Simulation summary

Within DFT-r2SCAN, GaZn2PdSr [Imm2, no. 44] is found to have a CIELAB lightness L* of 87, a CIE 1976 a* coordinate of -2, a CIELAB b* (+ yellow, − blue) of 7 and a C* (CIELAB color) of 8.
Ce2Li2As2O [I4/mmm, no. 139] was studied in DFT-r2SCAN, where its ΔHf equals -1.83 eV per atom.
Within r2SCAN+U, Tl2Cu3Se4O12 [P-1, no. 2] is found to have a ΔHf of -0.91 eV per atom.
Within DFT-HSE06, Y6As2TeS3 [C2/m, no. 12] is found to have a bandgap calculated with spin–orbit coupling (SOC) of 0.00 eV.